Calculated properties

* MgCdCo4O6 [P3m1, trigonal]: CHGNet 0.3.0 (machine-learned potential) incompressibility 96 GPa
* YScGa4N6 [Cm, monoclinic], under biaxial strain of -1.2% in the (001) plane: GGA-PBE first-shell Y bond distance (max.) 2.345 Å, out-of-plane strain ε_⊥ for the (001) orientation 1.134 %